DFT results

formula & space group & system & functional & remark & result \\
\hline
Ca atom dissolved interstitially in amorphous SiO$_{2}$ & - & q = +2 e, Fermi level in mid-gap, arithmetic mean over the global-minimum sites of the cells & r2SCAN meta-GGA & not checked against measurements; a learned potential made the glass & E$_{sol}$ (ref. bulk Ca) -1.94 eV; solution energy relative to a free Ca atom -4.04 eV \\
densified amorphous SiO2 & - & one N2 molecule, at one cell's lowest site, centred 2.47 Å from the nearest atom of the undisturbed glass, closest contact N to O 2.67 Å & rev-vdW-DF2 on r2SCAN+rVV10 geometries & not checked against measurements; the glass is a bond-switching model & insertion energy (from the gas phase, negative when bound) 0.40 eV \\
copper (Cu) & No. 225 & F bound to a monovacancy, F neighboring 12 Cu, incl. vacancy formation, μ_F from F$_{2}$(g) & PBEsol on rescaled r2SCAN geometries & not checked against measurements; it has a very soft mode at the vacancy, so its vibrations are rough & energy of solution corrected for zero-point vibrations using r2SCAN frequencies -0.38 eV \\
Ta$_{2}$AlC (tantalum aluminum carbide) & No. 194 & Ru-for-C substitution & RPBE on r2SCAN geometries & not checked against measurements & Ru impurity formation energy, referenced to bulk Ru and diamond 6.83 eV \\
borophosphosilicate glass (BPSG) with 3 B and 2 P atoms per 14 Si atoms (Si$_{28}$B$_{6}$P$_{4}$O$_{75}$ cell) & - & one H2O molecule, min.-energy site, 1 cell, d(center–nearest atom) = 1.93 Å in pristine glass, min. contact d(H···O) = 1.44 Å & rev-vdW-DF2 on r2SCAN+rVV10 geometries & not checked against measurements; the glass is a bond-switching model & insertion energy (from the gas phase, negative when bound) -0.54 eV \\
organosilicate glass (SiCOH) with CH2 as a quarter of its bridges (modelled as Si32C16O48H32) & - & one CO molecule, at one cell's lowest site, centred 2.76 Å from the nearest atom of the undisturbed glass, closest contact O to H 2.49 Å & r2SCAN+rVV10 & not checked against measurements; the glass is a bond-switching model & insertion energy (from the gas phase, negative when bound) -0.30 eV; vibrational zero-point contribution to the solution energy E$_{sol}$ 0.03 eV \\
an extra Sb atom in hydrogenated amorphous silicon carbonitride (SiCN:H) with 39% H & - & charge -1, Fermi level at mid-gap, mean over cells' lowest sites & r2SCAN+rVV10 on r2SCAN geometries & not checked against measurements; the glass is a bond-switching model & E$_{sol}$ (ref. bulk Sb) 1.42 eV; solution energy relative to a free Sb atom -1.37 eV \\
Ti$_{2}$CN & No. 141 & Ag-for-C substitution, ordered alloy & RPBE on r2SCAN geometries & not checked against measurements & Ag impurity formation energy, referenced to bulk Ag and diamond 6.13 eV \\
TiSi2 & Fddd & interstitial Ag & optB86b-vdW on r2SCAN geometries & not checked against measurements & dissolution energy of Ag, referenced to bulk Ag 4.09 eV \\
SiBCN (amorphous, 8 at% H, model formula Si$_{28}$B$_{24}$N$_{54}$C$_{8}$H$_{10}$) & - & one HF molecule, min.-energy site, 1 cell, d(center–nearest atom) = 1.91 Å in pristine glass, min. contact d(H···N) = 1.51 Å & r2SCAN on r2SCAN+rVV10 geometries & not checked against measurements; the glass is a bond-switching model; for the intact gas, which may also react with the glass & insertion energy (from the gas phase, negative when bound) -0.63 eV \\
organosilicate glass (SiCOH) with one methyl group to three Si (modelled as Si30C10O55H30) & - & one CH4 molecule, at one cell's lowest site, centred 2.38 Å from the nearest atom of the undisturbed glass, closest contact H to H 2.27 Å & r2SCAN+rVV10 & not checked against measurements; the glass is a bond-switching model & insertion energy (from the gas phase, negative when bound) -0.26 eV; vibrational zero-point contribution to the solution energy E$_{sol}$ 0.04 eV \\
TiO$_{2}$ in non-crystalline form & - & one Ar atom, min.-energy site, 1 cell, d(center–nearest atom) = 1.79 Å in pristine glass, min. contact d(Ar···O) = 2.58 Å & r2SCAN on r2SCAN+rVV10 geometries & not checked against measurements; a learned potential made the glass; bonds of the glass change & insertion energy (from the gas phase, negative when bound) 1.17 eV \\
RuSi & Pm-3m & interstitial Cl, most stable site, Cl next to 2 Si and 4 Ru, Cl taken from Cl2 gas & r2SCAN meta-GGA & not checked against measurements; the small cell strains the interstitial, raising its energy & energy of solution ΔE$_{sol}$ (ZPE not included) 8.85 eV; ZPE-corrected solution energy 8.89 eV \\
low-k organosilicate glass (SiCOH) with a 1:1 CH3:Si ratio (Si$_{22}$C$_{22}$O$_{33}$H$_{66}$ supercell) & - & one He atom, min.-energy site, 1 cell, d(center–nearest atom) = 2.4 Å in pristine glass, min. contact d(He···H) = 2.50 Å & rev-vdW-DF2 on r2SCAN+rVV10 geometries & not checked against measurements; the glass is a bond-switching model & insertion energy (from the gas phase, negative when bound) -0.04 eV \\
Na atom dissolved interstitially in amorphous Y$_{2}$O$_{3}$ & - & q = +1 e, Fermi level in mid-gap, arithmetic mean over the global-minimum sites of the cells & r2SCAN+rVV10 on r2SCAN geometries & not checked against measurements; a learned potential made the glass; the glass settled further in some cells & E$_{sol}$ (ref. bulk Na) -1.41 eV; solution energy relative to a free Na atom -2.54 eV \\
intermetallic OsAl & No. 221 & F at a vacancy trap on the Al sublattice, F–Al coordination number 2, V_Al rearranged to V_Os + Os_Al, vacancy E$_{f}$ included, reference states: F$_{2}$(g) and elemental Al & r2SCAN+rVV10 on rescaled r2SCAN geometries & not checked against measurements & energy of solution ΔE$_{sol}$ (ZPE not included) 1.06 eV; energy of solution corrected for zero-point vibrations using r2SCAN frequencies 1.06 eV \\